DFT results

G0W0 with the Wannier-Mott model (from r²SCAN) predicts that C4LiNaSi2 in P3m1 has a G0W0-BSE energy of the first direct exciton of 2.69 eV.